An O atom (neighbours Ga at 1.89 Å (which has 4 O), Ga at 1.93 Å (4 O), Ga at 1.94 Å (4 O); 2.22 Å from the defect) at an O vacancy (charge +2; the missing O was bonded to 3 Ga; nearest metals Ga at 2.2 Å, Ga at 2.3 Å, Ga at 2.4 Å, Ga at 2.9 Å and Ga at 3.3 Å) in amorphous GaZnO_x (Ga/Zn = 5/1) was studied in HSE06 ΔSCF on r²SCAN geometries (remark: not checked against measurements; a learned potential made the glass; without the cell's charged background, about 0.2 eV higher per unit of positive charge), where its oxygen 1s core-level binding energy minus its mean value in the film without defects equals 1.11 eV. An O atom (neighbours Ga at 1.81 Å (which has 4 O), Ga at 1.84 Å (4 O), Ga at 1.95 Å (4 O)) in amorphous Ga₂O₃ (melt-quench model no. 7, without defects) was studied in HSE06 ΔSCF on r²SCAN geometries (remark: not checked against measurements; a learned potential made the glass), where its oxygen 1s core-level binding energy minus its mean value in the film without defects equals 0.71 eV. Within LAK ΔSCF on r²SCAN geometries, an O atom (neighbours Ga at 1.88 Å (which has 4 O), Ga at 1.88 Å (4 O), Ga at 2.05 Å (5 O)) in amorphous mixed oxide of indium, gallium and zinc in the atomic proportions 3:2:1 (melt-quench model no. 3, without defects) (remark: not checked against measurements; a learned potential made the glass) is found to have an oxygen 1s core-level binding energy minus its mean value in the film without defects of 0.41 eV. An O atom (of a hydroxyl; neighbours In at 2.20 Å (which has 6 O), In at 2.26 Å (3 O), In at 2.44 Å (6 O); H at 0.973 Å; 0.97 Å from the defect) at interstitial H (charge -1; as a hydroxyl; nearest metals In at 2.6 Å, In at 2.7 Å, In at 2.8 Å, In at 3.5 Å and In at 3.6 Å) in amorphous In₂O₃ was studied in r²SCAN ΔSCF (remark: a learned potential made the glass; the structure isn't a minimum in HSE06; it may ionize in a larger cell; metals trap two of the electrons, and in HSE06 such forms are almost never as stable as charge +1; includes a lasting rearrangement of the glass; without the cell's charged background, about 0.2 eV higher per unit of positive charge), where its oxygen 1s core-level binding energy minus its mean value in the film without defects equals 1.95 eV. As_Ge–V_O in tetragonal germanium oxide (charge -1, atom: O with 2 Ge at 1.85 to 1.86 Å and 1 As at 2.01 Å, 2.0 Å from the defect) was studied in HSE06 ΔSCF on r²SCAN geometries (remark: such values missed their lab check), where its O 1s XPS chemical shift relative to the defect-free host equals -0.97 eV. A surface O atom (bonded to O and 5 La; 3.5 Å below the adsorbate-free surface's top heavy atom) beside reacted XeF2 (split into Xe (with no bond to the surface) and 2 × F (on La)) on hydroxylated h-La₂O₃(0001) with 10.0 OH nm⁻² (adsorbed at an areal density of 0.83/nm²) was studied in r²SCAN ΔSCF on r²SCAN+rVV10 geometries (remark: its lab check passed, but had no case like this; one of several forms of this termination; the surface is metastable, as it has a lower form; the substrate's O line converged slowly; other products may be lower; a little less sure, as it converged slowly), where its O 1s binding energy shift relative to the substrate peak equals 3.06 eV and its O 1s final-state shift vs. the substrate line equals 0.41 eV. Within PBEsol ΔSCF on HSE06 geometries, an O atom (bonded to 3 Zr at 2.11 to 2.23 Å; 4.4 Å from the defect's centre; 3.6 Å into the amorphous ZrO2 from the other interface) at an O vacancy (charge 0; 4.1 Å into the amorphous ZrO2 from the interface) in a stack of amorphous ZrO₂/amorphous Al₂O₃ heterostructure (remark: atoms' shifts narrowly missed their lab check; one small model of the interface; includes a wider rearrangement of the stack) is found to have an O 1s core-level shift with respect to the mean binding energy in the interior of a-ZrO₂ without the defect of -0.18 eV, an initial-state (IS) core-level shift ΔE_IS of O 1s, with the mean binding energy inside the defect-free amorphous ZrO₂ taken as zero of -0.04 eV and a final-state term in ΔE_B(O 1s), taking the interior mean of the defect-free amorphous ZrO₂ as zero of -0.14 eV. An O atom (of a hydroxyl; neighbours Ga at 1.92 Å (which has 4 O), In at 2.17 Å (5 O); H at 0.974 Å; 0.97 Å from the defect) at interstitial H (charge -1; as a hydroxyl; nearest metals Ga at 2.4 Å, In at 2.7 Å, In at 2.8 Å, Ga at 3.0 Å and Ga at 3.1 Å) in amorphous InGaO_x (In/Ga = 1/1) was studied in HSE06 ΔSCF on r²SCAN geometries (remark: a learned potential made the glass; it may ionize in a larger cell; metals trap two of the electrons, and in HSE06 such forms are almost never as stable as charge +1; without the cell's charged background, about 0.2 eV higher per unit of positive charge), where its oxygen 1s core-level binding energy minus its mean value in the film without defects equals 1.65 eV. Within HSE06 ΔSCF on r²SCAN geometries, Ti_Hf–Y_Hf in monoclinic hafnium dioxide (charge -1, atom: O with 1 Ti at 1.82 Å, 1 Hf at 2.15 Å and 1 Y at 2.24 Å, 1.8 Å from the defect) (remark: such values missed their lab check) is found to have an O 1s core-level shift relative to the same site in the perfect crystal of -0.18 eV and an O 1s BE shift referenced to the mean over O sites in the pristine host of -0.44 eV. An O atom (bonded to C and Ti) of intact adsorbed Ti(OiPr)4 on bare Cu(111) (coverage 0.67 per nm²) was studied in r²SCAN ΔSCF on r²SCAN+rVV10 geometries (remark: not checked against measurements; the hole is probably overscreened in this small cell; a charge-transfer final state, so the main line may lie higher), where its core-level O 1s binding-energy shift (relative to O bonded to C and Ti in gaseous Ti(OiPr)4, after adding the adsorbate-free surface's work function) equals 0.89 eV and its final-state (screening) part of the O 1s shift (relative to O bonded to C and Ti in gaseous Ti(OiPr)4, after adding the adsorbate-free surface's work function) equals -1.69 eV. Within HSE06 ΔSCF on r²SCAN geometries, the O atom (of those within 4 Å) whose 1s level changes most at an O vacancy (charge 0) in amorphous mixed oxide of indium, gallium and zinc in the atomic proportions 1:4:1 (remark: not checked against measurements; a learned potential made the glass; some sites may ionize in a larger cell; some sites include a lasting rearrangement of the glass) is found to have an average O 1s binding energy shift of 32 sites with respect to the O average in the defect-free film of -0.12 eV, a lowest O 1s core-level shift among 32 sites, relative to the mean O 1s binding energy of the defect-free film of -1.23 eV, an O 1s BE shift vs. the defect-free film's O mean (highest of 32 sites) of 0.94 eV, a site-to-site variation (1σ) in the O 1s core-level shift across 32 sites of 0.55 eV, an O 1s ⟨ΔE_b⟩ over the 8 sites with bonds to 3 Ga (zero at the mean O binding energy of the film without defects) of 0.08 eV and an average O 1s binding energy of the 8 sites bonded to 1 In and 2 Ga minus the average for O in the defect-free film of 0.06 eV. An O atom (neighbours Zn at 1.89 Å (which has 3 O), Zn at 1.95 Å (4 O), Zn at 2.10 Å (5 O), In at 2.19 Å (5 O)) in amorphous InZnO_x (In/Zn = 1/5) (melt-quench model no. 6, without defects) was studied in LAK ΔSCF on r²SCAN geometries (remark: not checked against measurements; a learned potential made the glass), where its oxygen 1s core-level binding energy minus its mean value in the film without defects equals 0.12 eV. Within r²SCAN ΔSCF, an O atom (neighbours Ga at 1.87 Å (which has 4 O), Zn at 1.97 Å (4 O), Zn at 2.03 Å (4 O), Zn at 2.43 Å (5 O); 2.29 Å from the defect) at an O vacancy (charge +2; the missing O was bonded to 1 Ga and 2 Zn; nearest metals Zn at 2.0 Å, Ga at 2.0 Å, Zn at 2.2 Å, Ga at 3.2 Å and Zn at 3.2 Å) in amorphous GaZnO_x (Ga/Zn = 1/2) (remark: not checked against measurements; a learned potential made the glass; includes a lasting rearrangement of the glass; without the cell's charged background, about 0.2 eV higher per unit of positive charge) is found to have an oxygen 1s core-level binding energy minus its mean value in the film without defects of 0.13 eV. Within r²SCAN ΔSCF on HSE06 geometries, an O atom (bonded to 1 Si at 1.64 Å, 1 In at 2.11 Å and 1 Zn at 2.18 Å; 2.9 Å from the defect's centre; 0.4 Å into the amorphous InGaZnO4 from the interface) at N on O's site with added H (charge 0; 0.6 Å into the amorphous InGaZnO4 from the interface) in a stack of a-SiO₂/a-InGaZnO₄ stack (model 2) (remark: atoms' shifts narrowly missed their lab check; one small model of the interface) is found to have an O 1s core-level shift with respect to the mean binding energy in the interior of a-InGaZnO₄ without the defect of 0.69 eV. An O atom (bonded to 1 Si at 1.60 Å and 1 Hf at 2.04 Å with an angle of 124°; 2.7 Å from the defect's centre; 0.5 Å into the amorphous SiO2 from the SiO2/HfO2 interface nearest the channel's upper face) at interstitial O (charge -2; 3.1 Å into the amorphous SiO2 from the SiO2/HfO2 interface nearest the channel's upper face) in a stack of HfO₂/SiO₂ gate stack on Si(001) was studied in r²SCAN ΔSCF on HSE06 geometries (remark: atoms' shifts narrowly missed their lab check; one small model of the interface; includes a wider rearrangement of the stack; atoms move off their sites), where its O 1s core-level shift relative to the mean binding energy inside the defect-free amorphous SiO₂ on the channel's upper face equals -2.00 eV. Within HSE06 ΔSCF on r²SCAN geometries, Sc_Zr–Ti_Zr in monoclinic zirconium oxide [P2₁/c, monoclinic] (charge -1, atom: O with 1 Ti at 1.83 Å, 1 Sc at 2.16 Å and 1 Zr at 2.19 Å, 1.8 Å from the defect) (remark: such values missed their lab check) is found to have an O 1s core-level shift relative to the same site in the perfect crystal of -0.14 eV and an O 1s BE shift referenced to the mean over O sites in the pristine host of -0.39 eV.